{"formula": "4-layer stack of H-MoTe2 in AbA BcB CbC AcA stacking", "case": "sites labeled bottom to top, uppercase for anions and lowercase for cations", "xc": "rev-vdW-DF2 with spin-orbit coupling", "remark": "not checked against measurements", "valence band maximum relative to the vacuum above (at Γ) [eV]": -4.899, "share of the valence band maximum on layer 1 from the bottom [%]": 7, "share of the valence band maximum on layer 2 from the bottom [%]": 43, "share of the valence band maximum on layer 3 from the bottom [%]": 43, "share of the valence band maximum on layer 4 from the bottom [%]": 7, "conduction band minimum relative to the vacuum above (at 0.60 of the way from Γ to K) [eV]": -4.095}
{"formula": "an NbOI2-type monolayer of NbOBr2", "case": "at -4% biaxial strain, relaxed from a polar start", "xc": "HSE06 on r2SCAN+rVV10 geometries", "remark": "not checked against measurements; it has no polar well", "valence band maximum relative to the vacuum above (at S) [eV]": -6.469, "conduction band minimum relative to the vacuum above (at Γ) [eV]": -4.600}
{"formula": "AbA BcB CbC AcA polytype of 4-layer MoS2", "case": "sites labeled bottom to top, uppercase for anions and lowercase for cations", "xc": "DFT (LDA)", "remark": "not checked against measurements", "valence band maximum relative to the vacuum above [eV]": -5.385, "conduction band minimum relative to the vacuum above [eV]": -4.524}
{"formula": "monolayer of MoSe2 atop a polar In2S3 monolayer isostructural with α-In2Se3", "case": "MoSe2 (2×2) rotated 30° on the six-coordinate face of the polar monolayer (√3×√3), the latter strained to match and polarized away from the interface", "xc": "HSE06 on r2SCAN+rVV10 geometries", "remark": "not checked against measurements", "valence band maximum relative to the vacuum above (at K in the supercell's folded zone) [eV]": -5.732, "share of the valence band maximum on layer 1 from the bottom [%]": 0.00, "share of the valence band maximum on layer 2 from the bottom [%]": 100, "conduction band minimum relative to the vacuum above (at Γ in the supercell's folded zone) [eV]": -5.392, "share of the conduction band minimum on layer 1 from the bottom [%]": 92, "share of the conduction band minimum on layer 2 from the bottom [%]": 8}
{"formula": "bilayer ZrSe2 (antiparallel, AbC AcB stacking)", "case": "+4% in-plane biaxial strain, sites labeled bottom to top, uppercase for anions and lowercase for cations", "xc": "optB86b-vdW", "remark": "not checked against measurements", "valence band maximum relative to the vacuum above [eV]": -5.964, "conduction band minimum relative to the vacuum above [eV]": -5.195}
{"formula": "2L WS2 (3R, AbA/BcB)", "case": "compressive normal stress of 4 GPa across the layers, letters run bottom to top, capital letters denote anions", "xc": "DFT (LDA)", "remark": "not checked against measurements", "valence band maximum relative to the vacuum above [eV]": -5.263, "conduction band minimum relative to the vacuum above [eV]": -4.223}
{"formula": "α-In2Se3 monolayer", "case": "εxx = εyy = -1%, geometry optimized from a polar structure, bottom metal CN = 4, top metal CN = 6", "xc": "HSE06 on r2SCAN+rVV10 geometries", "remark": "not checked against measurements; another form is lower than the polar one", "valence band maximum relative to the vacuum above (at 0.26 of the way from Γ to M) [eV]": -6.894, "conduction band minimum relative to the vacuum above (at Γ) [eV]": -5.304}
{"formula": "monolayer MoSSe (S-Mo-Se from bottom to top) on monolayer MoSe2 with AbA CbC stacking", "case": "stacking notation starts at the bottom, capitals mark anions, common in-plane lattice imposed on the layers", "xc": "HSE06 on r2SCAN+rVV10 geometries", "remark": "not checked against measurements", "valence band maximum relative to the vacuum above (at K) [eV]": -4.978, "share of the valence band maximum on layer 1 from the bottom [%]": 100, "share of the valence band maximum on layer 2 from the bottom [%]": 0.00, "conduction band minimum relative to the vacuum above (at K) [eV]": -3.811, "share of the conduction band minimum on layer 1 from the bottom [%]": 0.00, "share of the conduction band minimum on layer 2 from the bottom [%]": 100}
{"formula": "bilayer SnSe2 (antiparallel, AbC AcB stacking)", "case": "+2% in-plane biaxial strain, sites labeled bottom to top, uppercase for anions and lowercase for cations", "xc": "DFT (LDA)", "remark": "not checked against measurements", "valence band maximum relative to the vacuum above [eV]": -6.069, "conduction band minimum relative to the vacuum above [eV]": -5.573}
{"formula": "5-layer stack of InSe in AbbA BccB AbbA BccB AbbA stacking", "case": "sites labeled bottom to top, uppercase for anions and lowercase for cations", "xc": "rev-vdW-DF2 with spin-orbit coupling", "remark": "not checked against measurements", "valence band maximum relative to the vacuum above (at 0.12 of the way from Γ to K) [eV]": -5.557, "share of the valence band maximum on layer 1 from the bottom [%]": 12, "share of the valence band maximum on layer 2 from the bottom [%]": 23, "share of the valence band maximum on layer 3 from the bottom [%]": 30, "share of the valence band maximum on layer 4 from the bottom [%]": 23, "share of the valence band maximum on layer 5 from the bottom [%]": 12}
{"formula": "stack of MoS2, WS2 and WS2 (bottom to top) in AbA BcB CbC stacking", "case": "stacking notation starts at the bottom, capitals mark anions, common in-plane lattice imposed on the layers", "xc": "DFT (LDA)", "remark": "not checked against measurements", "valence band maximum relative to the vacuum above [eV]": -5.387, "conduction band minimum relative to the vacuum above [eV]": -4.398}
{"formula": "stack of α-In2Se3-type In2S3 (fourfold side down), α-In2Se3-type In2S3 (fourfold side down) and α-In2Se3-type In2S3 (fourfold side up) (bottom to top) in AbBcA BaAcB AcBbA stacking", "case": "sites labeled bottom to top, uppercase for anions and lowercase for cations", "xc": "optB86b-vdW", "remark": "not checked against measurements; rough, as the gap is nearly or fully closed", "valence band maximum relative to the vacuum above [eV]": -5.528, "conduction band minimum relative to the vacuum above [eV]": -5.582}
{"formula": "5L WSe2 (AbA/BcB/AbA/BcB/AbA)", "case": "sites labeled bottom to top, uppercase for anions and lowercase for cations", "xc": "HSE06 on r2SCAN+rVV10 geometries", "remark": "not checked against measurements", "valence band maximum relative to the vacuum above (at Γ) [eV]": -5.214, "share of the valence band maximum on layer 1 from the bottom [%]": 6, "share of the valence band maximum on layer 2 from the bottom [%]": 27, "share of the valence band maximum on layer 3 from the bottom [%]": 36, "share of the valence band maximum on layer 4 from the bottom [%]": 27, "share of the valence band maximum on layer 5 from the bottom [%]": 6}
{"formula": "2L MoSe2 (3R, AbA/BcB)", "case": "sites labeled bottom to top, uppercase for anions and lowercase for cations", "xc": "HSE06 on r2SCAN+rVV10 geometries", "remark": "not checked against measurements", "valence band maximum relative to the vacuum above (at Γ) [eV]": -5.603, "share of the valence band maximum on layer 1 from the bottom [%]": 47, "share of the valence band maximum on layer 2 from the bottom [%]": 53, "conduction band minimum relative to the vacuum above (at K) [eV]": -3.850, "share of the conduction band minimum on layer 1 from the bottom [%]": 100, "share of the conduction band minimum on layer 2 from the bottom [%]": 0.00}
{"formula": "a bilayer of WSSe (S-W-Se from the bottom) on WSe2 in AbA CaC stacking", "case": "sites lettered from the bottom, anions in capitals, strained to a common lattice", "xc": "HSE06 on r2SCAN+rVV10 geometries", "remark": "not checked against measurements", "valence band maximum relative to the vacuum above (at K) [eV]": -4.697, "share of the valence band maximum on layer 1 from the bottom [%]": 100, "share of the valence band maximum on layer 2 from the bottom [%]": 0.00, "conduction band minimum relative to the vacuum above (at K) [eV]": -3.452, "share of the conduction band minimum on layer 1 from the bottom [%]": 0.00, "share of the conduction band minimum on layer 2 from the bottom [%]": 100}
{"formula": "a 4-layer stack of BN in Ab Ca Bc Cb stacking", "case": "sites lettered from the bottom, anions in capitals", "xc": "HSE06 on r2SCAN+rVV10 geometries", "remark": "not checked against measurements", "valence band maximum relative to the vacuum above (at 0.95 of the way from Γ to K) [eV]": -6.626, "share of the valence band maximum on layer 1 from the bottom [%]": 0.00, "share of the valence band maximum on layer 2 from the bottom [%]": 1, "share of the valence band maximum on layer 3 from the bottom [%]": 38, "share of the valence band maximum on layer 4 from the bottom [%]": 61, "conduction band minimum relative to the vacuum above (at M) [eV]": -1.075}
{"formula": "MoS2/CuGaP2Se6 heterostructure (monolayer on polar monolayer)", "case": "1×1 polar layer strained to the 2×2 MoS2 lattice, with its polarization and copper side toward the overlayer", "xc": "rev-vdW-DF2", "remark": "not checked against measurements", "valence band maximum relative to the vacuum above [eV]": -5.708, "conduction band minimum relative to the vacuum above [eV]": -4.748}
{"formula": "a stack of MoSe2, MoSe2 and WSe2 (bottom to top) in AbA BcB CbC stacking", "case": "sites lettered from the bottom, anions in capitals, strained to a common lattice", "xc": "rev-vdW-DF2 with spin-orbit coupling", "remark": "not checked against measurements", "valence band maximum relative to the vacuum above (at K) [eV]": -5.091, "share of the valence band maximum on layer 1 from the bottom [%]": 0.00, "share of the valence band maximum on layer 2 from the bottom [%]": 2, "share of the valence band maximum on layer 3 from the bottom [%]": 98, "conduction band minimum relative to the vacuum above (at 0.56 of the way from Γ to K) [eV]": -4.201, "share of the conduction band minimum on layer 1 from the bottom [%]": 44}
{"formula": "single-layer WSe2 capped with one H-MoSTe layer (S-Mo-Te, Te outermost) in AbA-BaB stacking order", "case": "stacking notation starts at the bottom, capitals mark anions, common in-plane lattice imposed on the layers", "xc": "r2SCAN+rVV10", "remark": "not checked against measurements", "valence band maximum relative to the vacuum above (at Γ) [eV]": -3.815, "share of the valence band maximum on layer 1 from the bottom [%]": 67, "share of the valence band maximum on layer 2 from the bottom [%]": 33, "conduction band minimum relative to the vacuum above (at 0.56 of the way from Γ to K) [eV]": -3.332, "share of the conduction band minimum on layer 1 from the bottom [%]": 2, "share of the conduction band minimum on layer 2 from the bottom [%]": 98}
{"formula": "a parallel bilayer of HfS2 in AbC BcA stacking", "case": "sites lettered from the bottom, anions in capitals", "xc": "rev-vdW-DF2", "remark": "not checked against measurements", "valence band maximum relative to the vacuum above [eV]": -6.485, "conduction band minimum relative to the vacuum above [eV]": -5.450}
{"formula": "antiparallel bilayer of GaSe-type AlTe on InSe in AbbA CbbC stacking", "case": "stacking notation starts at the bottom, capitals mark anions, common in-plane lattice imposed on the layers", "xc": "HSE06 on r2SCAN+rVV10 geometries", "remark": "not checked against measurements", "valence band maximum relative to the vacuum above (at 0.19 of the way from Γ to K) [eV]": -5.666, "share of the valence band maximum on layer 1 from the bottom [%]": 23, "share of the valence band maximum on layer 2 from the bottom [%]": 77, "conduction band minimum relative to the vacuum above (at Γ) [eV]": -4.021, "share of the conduction band minimum on layer 1 from the bottom [%]": 93, "share of the conduction band minimum on layer 2 from the bottom [%]": 7}
{"formula": "3-layer stack of WSi2N4 in AbBcBbA BaAcAaB AbBcBbA stacking", "case": "sites labeled bottom to top, uppercase for anions and lowercase for cations", "xc": "optB86b-vdW", "remark": "not checked against measurements", "valence band maximum relative to the vacuum above [eV]": -5.240, "conduction band minimum relative to the vacuum above [eV]": -3.234}
{"formula": "parallel heterobilayer of SnSe2 on ZrSe2 with AbC BcA stacking", "case": "stacking notation starts at the bottom, capitals mark anions, common in-plane lattice imposed on the layers", "xc": "DFT (LDA)", "remark": "not checked against measurements", "valence band maximum relative to the vacuum above [eV]": -5.843, "conduction band minimum relative to the vacuum above [eV]": -5.625}
{"formula": "SnS-type GeSe monolayer", "case": "optimized from a polar starting geometry", "xc": "DFT-PBEsol", "remark": "not checked against measurements", "valence band maximum relative to the vacuum above [eV]": -4.313, "conduction band minimum relative to the vacuum above [eV]": -3.446}